Calculated properties

r²SCAN+SOC run on InGaAl2N4 (space group Pmm2) finished: E_form = -0.95 eV/atom
optPBE-vdW run on Zr3GaN (space group Cmcm) finished: E_form = -1.12 eV/atom
PET-MAD-S 1.6 (machine-learned potential) run on Sc3ZrSn2 (space group P-4m2) finished: E_form = -0.61 eV/atom
rVV10 run on W4S7Se (space group Cm) finished: E_form = -0.84 eV/atom
mBEEF run on La2ScGe2 (space group Immm) finished: E_form = -0.79 eV/atom
rMS-RPBEl run on Cs2AuScH6 (space group Cm) (remark: doubtful: it includes the strain energy of another functional's geometry) finished: E_form = -0.20 eV/atom
HSE06 run on TlCdInI2Br4 (space group C2) finished: E_form = -0.94 eV/atom
WC run on CaAuZn3 (space group I4mm) finished: E_form = -0.33 eV/atom
LDA run on NiPbO3 (space group R3c) (remark: doubtful: it includes the strain energy of another functional's geometry) finished: E_form = -1.22 eV/atom
HSE06 run on V4Cr3Fe (space group C2) finished: E_form = 0.38 eV/atom
r²SCAN+D3(BJ) run on GeAlSbSe (space group P3m1) finished: E_form = -0.37 eV/atom
PET-OMAD-S (machine-learned potential) run on Hg2Zn3SSe4 (space group R3m) finished: E_form = -0.47 eV/atom
SevenNet-l3i5 (machine-learned potential) run on ScGe (space group Pnma) finished: E_form = -0.81 eV/atom
PET-MAD-S 1.6+D3(BJ) (machine-learned potential) run on SrN3Cl (space group P21/m) finished: E_form = -1.13 eV/atom
r2SCAN run on SrCa3S4 (space group P4/mmm) finished: E_form = -2.44 eV/atom
PET-OMAD-S (machine-learned potential) run on CaRuGa2 (space group P4/mmm) finished: E_form = -0.38 eV/atom
mBEEF run on Mg3ZnO4 (space group Pm) finished: E_form = -2.60 eV/atom
HSE06 run on Ta2Ge (space group I4/mcm) finished: E_form = -0.40 eV/atom
r2SCAN run on Sc2Pb (space group P63/mmc) finished: E_form = -0.46 eV/atom
HSE06 run on Zn2SeTe (space group R3m) (remark: doubtful: it includes the strain energy of another functional's geometry) finished: E_form = -0.71 eV/atom
r2SCAN run on Zn2Al3GaO8 (space group R-3m) finished: E_form = -2.67 eV/atom
LDA run on MgGa2SeS2Te (space group P1) (remark: doubtful: it includes the strain energy of another functional's geometry) finished: E_form = -0.77 eV/atom
PBEsol run on HfZr3Ta2N6 (space group C2) finished: E_form = -1.64 eV/atom
LDA run on MgSb2 (space group Pna21) (remark: doubtful: it includes the strain energy of another functional's geometry) finished: E_form = -0.08 eV/atom
vdW-DF-cx run on Ta2Al3Sn (space group Fmmm) (remark: doubtful: it includes the strain energy of another functional's geometry) finished: E_form = 0.08 eV/atom
PET-OMat-S (machine-learned potential) run on YNiSi (space group P4/nmm) finished: E_form = -0.80 eV/atom
WC run on Zr2MnZn3 (space group R-3m) (remark: doubtful: it includes the strain energy of another functional's geometry) finished: E_form = -0.29 eV/atom
vdW-DF-C09 run on Na3AlAs2 (space group Ibam) finished: E_form = -0.54 eV/atom
rSCAN run on Hf3MoN (space group Pm-3m) finished: E_form = -0.78 eV/atom
LDA run on Ca6NiPd2In3 (space group Cmmm) (remark: doubtful: it includes the strain energy of another functional's geometry) finished: E_form = -0.46 eV/atom
LDA run on SnPb2O4 (space group P1) finished: E_form = -1.36 eV/atom
SevenNet-l3i5+D3(BJ) (machine-learned potential) run on BaSrLa4Zn2O10 (space group I422) finished: E_form = -2.90 eV/atom